Q: What does r2SCAN+rVV10 give for GeSb2S2Te2 (No. 160) (+2.4% shear strain between [11-20] and [0001])?
A: The strain energy is 1.054 meV atom⁻¹ and the shear stress is 0.509 GPa.

Q: What does r2SCAN meta-GGA give for Sc3InN4 (No. 65) (+1.5% biaxial strain in the (001) plane)?
A: The strain energy is 6.978 meV atom⁻¹ and the average in-plane normal stress (+ tensile, − compressive) is 6.554 GPa.

Q: What does DFT (PBEsol) give for Ca2InSbO6 (No. 12) (+1.6% biaxial strain in the (100) plane, other dimensions held)?
A: The strain energy is 7.179 meV atom⁻¹ and the average in-plane normal stress (+ tensile, − compressive) is 5.458 GPa.

Task: estimate the PET-OMat-S+D3(BJ) (machine-learned potential) result for Sr2SnI6 (C2/m) (-1.5% biaxial strain in the (001) plane).
Answer: strain energy 1.399 meV atom⁻¹ and average in-plane normal stress (+ tensile, − compressive) -0.355 GPa

Task: estimate the SevenNet-0 (machine-learned potential) result for In3AlSe6 (No. 146) (+1.5% biaxial strain in the (0001) plane, other dimensions held).
Answer: strain energy 4.829 meV atom⁻¹ and average in-plane normal stress (+ tensile, − compressive) 1.955 GPa

Task: estimate the Stillinger-Weber (force field) result for CdS (cadmium sulfide) (No. 160) (+2.25% biaxial strain in the (0001) plane).
Answer: strain energy 10.35 meV atom⁻¹ and average in-plane normal stress (+ tensile, − compressive) 2.897 GPa

Q: What does DFT-LDA give for CdZn2Te3 (Cc) (-1.5% biaxial strain in the (001) plane)?
A: The strain energy is 4.011 meV atom⁻¹ and the average in-plane normal stress (+ tensile, − compressive) is -1.480 GPa.

Task: estimate the DFT (PBEsol) result for YScAl2N4 (P2/m) (+1.2% biaxial strain in the (001) plane).
Answer: strain energy 4.537 meV atom⁻¹ and average in-plane normal stress (+ tensile, − compressive) 5.829 GPa

Task: estimate the rVV10 result for Mg2Al2S2Se3 (No. 164) (-4.5% uniaxial strain along [1-100], other dimensions held).
Answer: strain energy 15.04 meV atom⁻¹ and applied uniaxial stress (σ > 0 for tension) -4.802 GPa

Q: What does DFT (PBEsol) give for Sc3AlN4 (R-3m) (+2% biaxial strain in the (0001) plane)?
A: The strain energy is 12.74 meV atom⁻¹ and the average in-plane normal stress (+ tensile, − compressive) is 9.742 GPa.

Q: What does r2SCAN+rVV10 give for r-boron nitride (+1.5% uniaxial strain along [11-20])?
A: The strain energy is 5.213 meV atom⁻¹ and the applied uniaxial stress (σ > 0 for tension) is 12.89 GPa.

Task: estimate the r2SCAN meta-GGA result for Rb2LiIrBr6 (No. 164) (+2.4% biaxial strain in the (11-20) plane, other dimensions held).
Answer: strain energy 2.947 meV atom⁻¹ and average in-plane normal stress (+ tensile, − compressive) 0.597 GPa

Q: What does SevenNet-l3i5+D3(BJ) (machine-learned potential) give for YScIn2N4 (P4mm) (-1% biaxial strain in the (001) plane)?
A: The strain energy is 2.640 meV atom⁻¹ and the average in-plane normal stress (+ tensile, − compressive) is -3.349 GPa.

Task: estimate the r2SCAN+rVV10 result for GeSc2Te4 (No. 166) (+1.5% biaxial strain in the (0001) plane).
Answer: strain energy 3.567 meV atom⁻¹ and average in-plane normal stress (+ tensile, − compressive) 1.282 GPa

Task: estimate the r2SCAN+rVV10 result for TeO2 (Fdd2) (+1% biaxial strain in the (001) plane).
Answer: strain energy 0.984 meV atom⁻¹ and average in-plane normal stress (+ tensile, − compressive) 1.231 GPa

Q: What does DFT (PBEsol) give for Ba2BeN2 (No. 139) (+1.5% uniaxial strain along [100])?
A: The strain energy is 1.109 meV atom⁻¹ and the applied uniaxial stress (σ > 0 for tension) is 1.271 GPa.

Task: estimate the rVV10 result for Au2Tl2I3Br5 (No. 1) (-1.5% biaxial strain in the (001) plane).
Answer: strain energy 1.378 meV atom⁻¹ and average in-plane normal stress (+ tensile, − compressive) -0.428 GPa

Q: What does r2SCAN meta-GGA give for NaO2Cl (No. 15) (-0.5% uniaxial strain along [001])?
A: The strain energy is 0.066 meV atom⁻¹ and the applied uniaxial stress (σ > 0 for tension) is -0.271 GPa.

Q: What does DFT (PBEsol) give for Cs2TiSe3 (No. 63) (-1% biaxial strain in the (010) plane)?
A: The strain energy is 0.929 meV atom⁻¹ and the average in-plane normal stress (+ tensile, − compressive) is -0.449 GPa.

Task: estimate the DFT (PBEsol) result for CaMgO2 (Pmmn) (+2.4% biaxial strain in the (001) plane).
Answer: strain energy 11.16 meV atom⁻¹ and average in-plane normal stress (+ tensile, − compressive) 6.267 GPa

Q: What does MACE-MPA-0 (machine-learned potential) give for LaCuAl2Ga (No. 107) (+3% biaxial strain in the (001) plane)?
A: The strain energy is 12.41 meV atom⁻¹ and the average in-plane normal stress (+ tensile, − compressive) is 3.262 GPa.

Task: estimate the N12 result for In3Al2P2Sb3 (No. 160) (+3% uniaxial strain along [1-100]).
Answer: strain energy 4.985 meV atom⁻¹ and applied uniaxial stress (σ > 0 for tension) 1.949 GPa

Task: estimate the vdW-DF-C09 result for ZnAl2SeTe3 (No. 1) (-2.25% uniaxial strain along [001]).
Answer: strain energy 2.494 meV atom⁻¹ and applied uniaxial stress (σ > 0 for tension) -1.244 GPa

Task: estimate the r2SCAN meta-GGA result for CaMg3Se4 (No. 8) (-3.6% uniaxial strain along [010]).
Answer: strain energy 4.850 meV atom⁻¹ and applied uniaxial stress (σ > 0 for tension) -1.555 GPa